With r2SCAN+rVV10, we obtain for the etch step (*Si)2(*SiCl)SiCl → (*Si)2SiCl2 + *Si (Cl moving from its neighbour; once the site has reacted with 1 Cl2) on bare Si(100) with tilted surface dimers in a p(2×2) arrangement (A = 1.18 nm² per surface cell) (remark: the product is barely a minimum) a zero-point correction to the reaction energy of -0.03 eV.
With LDA on r2SCAN+rVV10 geometries, we obtain for a ferroelectric Pca2_1 Hf$_{0.5}$Zr$_{0.5}$O$_{2}$(111) film sandwiched between Ru(0001) electrodes under short-circuit conditions (hcp ruthenium strained onto a cation-ordered film of 6 cation planes, sharp-interface monodomain model, polarization relative to the cubic CaF₂-type structure) (remark: the same calculation in HSE06 missed its lab check) an n-type SBH (polarization away from the interface) of 1.50 eV, an electron barrier height for polarization directed toward the interface of 1.68 eV, a Φ$_{p}$ (P pointing away from the interface) of 2.46 eV and a hole SBH at the interface on the head side of the polarization vector of 2.28 eV.